First-principles data

Ge$_2$InSbTe$_5$ in P3m1, Te-site As (site 3 of 5), sublattice concentration 1/20 | rVV10 | DOS within ~0.4 eV of E$_F$ 0.327 states/eV per atom
Al$_2$AgNiRu in I4mm, Ag-site Cd, sublattice concentration 1/5 | PBE | DOS within ~0.4 eV of E$_F$ 0.388 states/eV per atom
CrB-type nickel monoboride, Ni-site Cu, x_Cu = 8.33% | vdW-DF-C09 | DOS within ~0.4 eV of E$_F$ 0.350 states/eV per atom
TiNbSiGe in Cm, Ta substituting for Ti, 1 in 8 | PBE | DOS within ~0.4 eV of E$_F$ 0.535 states/eV per atom
PdTeSe in P3m1, neutral vacancy on the Pd sublattice, 27 atoms/cell | r2SCAN | DOS within ~0.4 eV of E$_F$ 0.419 states/eV per atom
MoWTaP$_3$ in P3m1 | r2SCAN | DOS within ~0.4 eV of E$_F$ 0.399 states/eV per atom
Co2FeAl in Fm-3m, Mn substituting for Fe, 1 in 8 | PBEsol | DOS within ~0.4 eV of E$_F$ 0.443 states/eV per atom | M$_{tot}$ per cell 38.79 μ_B | largest atomic spin magnetic moment 2.861 μ_B
AlB2-type NbB2 in P6/mmm, Ta substituting for Nb, under +1.2% of biaxial strain in the (0001) plane, 1 in 8 | TPSS | DOS within ~0.4 eV of E$_F$ 0.312 states/eV per atom
SnGe5 in P3m1 | LDA | DOS within ~0.4 eV of E$_F$ 0.069 states/eV per atom
cubic Laves phase Ir$_2$Sr | PBE | DOS within ~0.4 eV of E$_F$ 1.002 states/eV per atom
SnTa$_6$Ge in Pm$\bar{3}$, Ge-site As, sublattice concentration 1/4 | PBEsol (remark: doubtful) | DOS within ~0.4 eV of E$_F$ 0.830 states/eV per atom
CuGaS2 in R-3m, Ge substituting for Ga, 1 in 7 | r2SCAN | DOS within ~0.4 eV of E$_F$ 0.334 states/eV per atom